Task: estimate the rev-vdW-DF2 result for gaseous Ga2(C6H12NO)2(Me)4 (C6H12NO has SMILES CC([O-])=NC(C)(C)C) (from the crystal with space group P-1, hypothetical packing copied from the Al analogue) (remark: a free molecule has an imaginary mode).
Answer: lowest ω_harm 13 1/cm

Task: estimate the rev-vdW-DF2 result for gaseous Cu(hfac)2 (from the crystal with space group P-1, 1 formula unit per primitive cell).
Answer: lowest ω_harm 4 1/cm

Q: What does rev-vdW-DF2 give for gaseous Sn3(Me)6S3 (from the crystal with space group P21/c, 8 formula units per primitive cell)?
A: The lowest ω_harm is 43 1/cm.